Calculated properties

amorphous Ga-Zn oxide (Ga:Zn = 5:1) (defect-free, quenched sample 7) was studied in r2SCAN ΔSCF (remark: such values missed their lab check; a learned potential made the glass), where its Δ[EB(O 1s) − EB(Ga 2p)] (mean binding energies, relative to crystalline β-Ga2O3) equals 0.01 eV and its change in mean BE(O 1s) − mean BE(Zn 2p) vs. crystalline ZnO equals -0.02 eV.
Within r2SCAN molecular dynamics, the recoil ejection of F from the surface of hydroxylated α-Al2O3(0001), with 15.3 bridging OH per nm², then modified (added HF: 0.7 per nm²) (kick along the outward normal to the F atom, which has 2 F-Al bonds to the surface and lies 3.22 Å below the highest atom, 1.37 nm² cell at 0 K) (remark: not checked against measurements; it probably comes clear as an ion, and the cost of making it neutral is counted) is found to have an est. post-escape outward K.E. of F (recoil energy 9.583 eV) of 0.11 eV.
Within DD-PBE0 on HSE06 geometries, a native O interstitial paired with a Si-for-Hf substitution in ferroelectric orthorhombic hafnium oxide (q = +1, S = 1/2, approximately C1 symmetry) (remark: the electron may be partly the host's own) is found to have a N↑ − N↓ summed over all Hf atoms of 0.01 electrons, a N↑ − N↓ summed over all O atoms of 1.00 electrons and a N↑ − N↓ summed over all Si atoms of -0.01 electrons.
S/Rh(100) with 3.5 S atoms nm⁻² adsorbed on the originally clean surface (1.15 nm² slab cell) was studied in r2SCAN+rVV10 (remark: its electronic state is in doubt), where its mean QTAIM (Bader) atomic charge of added S bonded to 4 Rh equals -0.37 e and its average S–Rh bond length of added S bonded to 4 Rh equals 2.323 angstrom.
An O atom (neighbours Zn at 1.94 Å (which has 4 O), Zn at 1.96 Å (3 O), Zn at 1.99 Å (4 O), Zn at 1.99 Å (4 O); 2.91 Å from the defect) at an O vacancy holding one H (charge 0; as H on metal; the missing O was bonded to 4 Zn; nearest metals Zn at 2.0 Å, Zn at 2.0 Å, Zn at 2.1 Å, Zn at 2.3 Å and Zn at 3.5 Å) in amorphous Ga-Zn-O with Ga:Zn = 1:5 was studied in r2SCAN meta-GGA (remark: a learned potential made the glass; it may ionize in a larger cell; this form is never the stable one in HSE06), where its Ns↑ − Ns↓ in the atom's PAW sphere equals 0.006 electrons and its α minus β p-electron population in the atom's PAW sphere equals 0.030 electrons.
Within r2SCAN meta-GGA, an added nitrogen atom in amorphous Ta50C25N25 (one cell, lowest-energy site, 5 × Ta at 2.10, 2.14, 2.15, 2.19, 2.25 Å, zero-point energy not included) (remark: not checked against measurements; a learned potential made the glass) is found to have a solution energy per atom at the energetically most favourable site, relative to N2(g) of -1.88 eV.
Within r2SCAN+rVV10, P42/nmc-phase ZrO2 whose cation sites are 12.5% Y and whose O sites are 3.12% vacant, the vacancies compensating the dopant (in-plane lattice fixed to the polar phase's (001) plane at 0% biaxial strain, most stable orientation of this phase, one Zr28Y4O62 special quasirandom structure) (remark: not checked against measurements; the tetragonal cell is distorted, and is tetragonal only on average) is found to have a shortest pseudocubic lattice parameter of 5.101 angstrom, an intermediate pseudo-cubic cell parameter of 5.113 angstrom and a long-axis lattice parameter of the pseudocubic cell of 5.283 angstrom.
a cluster of 2 indium atoms on a silanized, (101)-oriented α-cristobalite SiO2 substrate with 2.4 trimethylsilyloxy and 2.4 OH groups per square nanometre (lowest-energy isomer identified, without surface reaction) was studied in HSE06+D3(BJ)//r2SCAN+rVV10 (remark: the same calculation in r2SCAN+rVV10 missed its lab check; an atom lies within the surface; may include a change of the surface itself; includes the cost of raising sunken adatoms to the surface; the flat form isn't level), where its average adatom–adatom binding energy per atom of the cluster, isolated-adatom reference (positive = attractive) equals 0.29 eV and its energy to remove one atom from the cluster as an isolated adatom equals 0.59 eV.
A Cr-for-Sn substitution in rutile tin dioxide (charge 0, spin 1, about D2h symmetry, nucleus: O with 3 Sn at 2.05 to 2.06 Å, 3.63 Å from the atom with the most spin, mean of 4 alike) was studied in DD-PBE0 on HSE06 geometries, where its ¹⁷O isotropic hyperfine coupling constant equals -0.24 MHz, its anisotropic part b of the ¹⁷O hyperfine interaction (A∥ = a_iso + 2b) equals -0.17 MHz, its ¹⁷O nuclear quadrupole coupling e²Qq/h equals 6.72 MHz and its site spin magnetisation (Voronoi-cell integration) equals 0.000 electrons.
Within PBEsol at r2SCAN's lattice, a Cu-for-Zn substitution paired with an Al-for-Zn substitution in ZnO (zinc oxide) (charge state +1, Cs symmetry) is found to have a mean Al–O distance (defect Al to 4 O neighbours) of 1.800 angstrom.
Within r2SCAN meta-GGA, substitutional B on the Si site at the Si-terminated NiSi2(111)/Ta-terminated WC-type TaN(0001) coincidence interface (most compressed Si site, solute density 1/0.88 nm⁻², coincidence cell 7:12, twist 10.9°, ε(TaN) = -1%, -1%) (remark: not checked against measurements; an idealized interface, with no sites tried inside the TaN) is found to have an E_seg vs. substitutional solute in bulk NiSi2 (E_seg < 0: segregation favored) of -0.44 eV.
An O atom (bonded to 1 In and 3 Ga at 1.95 to 2.38 Å) in amorphous In-Ga-O with In:Ga = 2:1 (non-defective cell, melt-quench realization 8) was studied in r2SCAN with semicore states (remark: such values missed their lab check; a learned potential made the glass), where its ¹⁷O quadrupolar coupling constant C_Q equals -2.20 MHz.
The band of the rock of NH2 bonded to Si (the 2nd highest in wavenumber of 3 such; one mode per cell) at the reacting site after the step N-H* + Hf(NMe2)4 → N-Hf(NMe2)3* + HNMe2 on β-Si3N4(0001) with 6.0 NH2 and 6.0 NH per nm² (1.5 nm² cell) was studied in r2SCAN+rVV10 (remark: such values missed their lab check in r2SCAN+rVV10; the product may have lower forms), where its harmonic frequency ω of the deuterated analog (D for H) equals 735 1/cm.
The etch step (*Si)2(*SiH)GeF + HF(g) → (*Si)2GeF2 + *SiH2 (HF breaking the Ge-Si dimer bond) on Si0.5Ge0.5(100)-(2×1) slab with every dimer atom bonded to a single H (initial first coordination shell of one Ge: F at 1.76 Å and Si at 2.40, 2.41, 2.45 Å, in-plane cell area 1.22 nm²) was studied in RPBE//r2SCAN+rVV10 (remark: not checked against measurements; one random arrangement of the alloy), where its adsorption energy of the unreacted molecule (negative = exothermic) equals -0.20 eV.
gaseous Si(CF3)F2 (name: difluoro(trifluoromethyl)silicon) was studied in binary-encounter-Bethe (BEB) theory on G0W0 levels//ωB97X-D3(BJ) (remark: this method missed its lab check), where its peak electron-impact TICS equals 9.66 Å².
Within HISS, a Si vacancy near the Si4O5N2/Si(001) interface (3.3 Å into the Si from interface 2, at a site bonded to 4 Si) (remark: one site in one model; shallow levels aren't counted; includes a wider rearrangement of the stack; the carrier is trapped on other atoms nearby; its rebonding leaves an atom further out short of a bond; a broken-symmetry spin state) is found to have a stable charge state with the Fermi level at the conduction band minimum of Si of 0.00 e.